First-principles data

Formula; Space group; Case; Method; Remark; Result
reaction CH3OH* → CH3O* + H* on Ru(10-15) precovered with 1.2 DMBD per nm²; -; 1.69 nm² cell, dmbd: 2,3-dimethylbutadiene; harmonic transition-state theory on rev-vdW-DF2; this method missed its lab check on clean surfaces' barriers; "log10 of the forward rate constant in s⁻¹ (200 °C) 10.1; log10 of the forward rate constant in s⁻¹ (300 °C) 10.5; log10 of the forward rate constant in s⁻¹ (400 °C) 10.9; log10 of the backward rate constant in s⁻¹ (300 °C, per site at unit coverages) 1.4"
gallium arsenide; -; oxygen-tellurium pair (O_As–Te_As), charge +1, spin 1/2, about C1 symmetry, nucleus: Ga with 1 O at 1.97 Å, 2 As at 2.44 to 2.48 Å and 1 Te at 2.74 Å, 3.84 Å from the atom with the most spin; r²SCAN on HSE06 geometries; this charge is never the stable one; net spin on the atom (in its Voronoi cell) 0.030 electrons
zinc-blende ZnSe; F-43m; vacancy of Zn, net spin 1 μB at charge -1 and 0 μB at charge -2; r2SCAN meta-GGA; such energies were too low in their lab check; "vertical emission energy if radiative (electron capture at charge -1) 1.29 eV; vertical photoionization energy (electron release from charge -2) 1.51 eV; vertical emission energy if radiative (hole capture at charge -2) 0.37 eV; vertical photoionization energy (hole release from charge -1) 0.58 eV"
Zn2SnO4 (P4122) with Hf on 12.5% of the Zn sites (3.1×10²¹ cm⁻³); -; periodic array of neutral dopants, site beside 6 O, at the undoped r2SCAN lattice, site symmetry 1, no spin-orbit coupling; HSE06 on r²SCAN geometries; not checked against measurements; computed band gap of the undoped host 3.228 eV
bare (110)-oriented Mo; -; band of the antisymmetric C-H stretch of CH3 bonded to N (2 modes per cell) at the reacting site after the step NMe2* → NMe* + CH3* (earlier: NMe2 is adsorbed alone), supercell cross-section 1.1 nm²; r²SCAN+rVV10; the product may have lower forms; "mean length of the stretching bonds 1.096 Å; Cartesian force constant between the bond's two atoms (along the bond) 28.9 eV/Å²"
amorphous In-Ga-O with In:Ga = 1:5; -; "Ga atom (bonded to 4 O; 3.76 Å from the defect) at an O vacancy holding one H (charge +1; as H on metal; the missing O was bonded to 1 In and 2 Ga; nearest metals Ga at 1.7 Å, Ga at 1.8 Å, In at 2.6 Å, Ga at 3.3 Å and In at 3.7 Å)"; r2SCAN meta-GGA; "such values missed their lab check; a learned potential made the glass"; "quadrupole coupling C_Q of ⁷¹Ga 15.9 MHz; field-gradient asymmetry η 0.79"
diamond cubic Si; Fd-3m; Pt on Si's site next to S on Si's site, net spin 1 μB at charge -1 and 0 μB at charge -2, in a metastable form at charge -1; r²SCAN + one-dimensional multiphonon theory with HSE06 coupling; "it has rearranged away from the named sites; one charge is never the lowest (negative U); from an extrapolated curve; other routes probably dominate; such values missed their lab check badly, and real capture can be far faster"; "direct multiphonon capture cross-section at 300 K (electron capture at charge -1) 1e-20 cm²; direct multiphonon capture cross-section at 300 K (hole capture at charge -2) 2e-15 cm²"
the reaction SiH3Cl* → SiH3* + Cl* on Si-terminated PtSi(011) (axes b < a < c) precovered with 3.8 CH3 per nm²; -; 1.58 nm² cell; optB88-vdW//rev-vdW-DF2; the same calculation in rev-vdW-DF2 missed its lab check on clean surfaces' barriers; "activation barrier from the adsorbed reactant 0.60 eV; reverse activation barrier from the separately adsorbed products 1.92 eV; energy of the transition state relative to the gas-phase reactant 0.14 eV; energy of the transition state less that on the clean surface, both relative to the gas 0.03 eV"
Ga-Sb bond breaking by acid hydrolysis (H3O⁺, aqueous) in the GaCl2(H2O)-SbH2 cluster model of GaSb; -; reactants plus 3 explicit H2O, etchant conc. 1 M, hydrolysis route; PBE0-D3(BJ)/SMD//B3LYP-D4; "this method missed its lab check; the vibrations don't confirm a saddle; includes the metal's uptake of water; the metal may hold too few waters"; Gibbs energy of the second transition state relative to the separated reactants (Ga-Sb breaks, 25 °C) 62.1 kJ/mol
C; Fd-3m; Se on C's site, net spin 1 μB at charge -1 and 0 μB at charge -2, in a metastable form at charge -1; HISS + one-dimensional multiphonon theory with HSE06 coupling; such values missed their lab check badly, and real capture can be far faster; direct multiphonon capture cross-section at 300 K (electron capture at charge -1) 7.6e-18 cm²
1.5% biaxially compressed SiO2/Si(001); -; "Si dangling bond (backed by three O) (charge 0; spin moment 1 μB; 3.3 Å into the amorphous SiO2 from the interface; nearest its centre are Si at 0.0 Å, O at 1.6 Å and O at 1.6 Å) in a stack"; PBEsol on HSE06 geometries; "atoms' shifts narrowly missed their lab check; one small model of the interface"; "initial-state O 1s binding-energy shift caused by the defect (mean over 2 atoms 3.5 Å from the defect's centre) 0.04 eV; initial-state O 1s binding-energy shift caused by the defect (one atom 3.6 Å from the defect's centre) -0.01 eV; initial-state O 1s binding-energy shift caused by the defect (one atom 3.7 Å from the defect's centre) 0.05 eV; initial-state Si 2p binding-energy shift caused by the defect (one atom 3.7 Å from the defect's centre) 0.03 eV; initial-state O 1s binding-energy shift caused by the defect (one atom 3.8 Å from the defect's centre) 0.02 eV; initial-state O 1s binding-energy shift caused by the defect (mean over 3 atoms 3.9 Å from the defect's centre) 0.00 eV"
gallium nitride; -; boron-lithium pair (B_Ga–Li_Ga), charge -2, C1 symmetry, local vibrational mode: the 2nd highest of 8 found about its light atoms; PBEsol at r²SCAN's lattice; "further local modes may be missing; may lie within the host's longitudinal optical band"; harmonic wavenumber 749 cm-1